Calculated properties

Q: What does r2SCAN+rVV10 give for a surface Ru atom (bonded to 9 Ru, and to F of the adsorbate; 1.2 Å below the adsorbate-free surface's top heavy atom; one of 2 alike) beside intact adsorbed HfF4 on Ru(0001) with a quarter monolayer of atomic oxygen adsorbed at hcp hollows in a (2×2) arrangement (adsorbed at an areal density of 0.99/nm²)?
A: The minimum Ru–Ru bond length is 2.58 Å, the maximum bond distance r_max(Ru–Ru) is 2.74 Å and the Ru–F bond length to the adsorbate is 2.36 Å.